[hybrid DFT (HSE06)] zinc-blende Si₀.₅Ge₀.₅, vacant Si site adjacent to Ga substituting for Si (Va_{Si}–Ga_{Si}), an ordered alloy, charge 0, spin 1/2, about C1 symmetry, nucleus: Si with 4 Ge at 2.39 to 2.42 Å, 6.0 Å from the atom with the most spin (remark: the isotropic part lacks core polarization): ²⁹Si isotropic hyperfine coupling constant = -14.2 MHz, ²⁹Si dipolar hyperfine coupling T (A∥ = a_iso + 2T) = -3.63 MHz
[DD-PBE0 on HSE06 geometries] 4H-silicon carbide, Sc substituting for Si adjacent to P substituting for C (Sc_{Si}–P_{C}), 4H polytype, charge +1, spin 1/2, on the quasi-cubic site of C and the quasi-cubic site of Si, about Cs symmetry, nucleus: Si with 4 C at 1.87 to 1.89 Å, 4.48 Å from the atom with the most spin, mean of 2 alike (remark: the isotropic part lacks core polarization): ²⁹Si isotropic hyperfine coupling constant = -5.06 MHz, ²⁹Si dipolar hyperfine coupling T (A∥ = a_iso + 2T) = -2.50 MHz
[DD-PBE0 on HSE06 geometries] beta-silicon nitride, O substituting for N adjacent to Hf substituting for Si (O_{N}–Hf_{Si}), charge 0, spin 1/2, on the N site with 3 Si at a mean 1.73 Å, about Cs symmetry, nucleus: Si with 4 N at 1.68 to 1.76 Å, 2.95 Å from the atom with the most spin, mean of 2 alike (remark: this charge is never the stable one; the isotropic part lacks core polarization): ²⁹Si isotropic hyperfine coupling constant = -4.65 MHz, ²⁹Si dipolar hyperfine coupling T (A∥ = a_iso + 2T) = -3.50 MHz
[r2SCAN on HSE06 geometries] Si2N2O [Cmc21], Sc on Si's site, charge +1, spin 1, about C1 symmetry, nucleus: Si with 1 O at 1.61 Å and 3 N at 1.70 to 1.73 Å, 3.36 Å from the atom with the most spin (remark: the isotropic part lacks core polarization): ²⁹Si isotropic hyperfine coupling constant = 12.6 MHz, ²⁹Si dipolar hyperfine coupling T (A∥ = a_iso + 2T) = 0.21 MHz